Compound, Case, Functional, Remark, Result
a stack of Al2O3 on As-terminated In0.5Ga0.5As(001), "interface 2, the lower As-terminated (001) face of In0.5Ga0.5As against Al2O3", HSE06, one small model of the interface; the alloy is an ordered stand-in; this method missed its lab check, "ΔE_v (In0.5Ga0.5As VBM − a-Al2O3 VBM) 3.58 eV; conduction-band discontinuity ΔE_c, amorphous Al2O3 minus In0.5Ga0.5As 1.34 eV"
F-terminated α-Al2O3(0001) (10.2 F/nm²), "reaction Al(CO)2* + 3 F* → Al vacancy + AlF3(CO)2(g) at a top Al atom (originally bonded to 3 F and 3 O), in a rebuilt form of the surface, 1.37 nm² cell", r2SCAN+rVV10, "not checked against measurements; a state may be metastable; the starting site has a lower form; the surface has many rebuilt forms, and lower ones may exist", E_des(etch product) 4.49 eV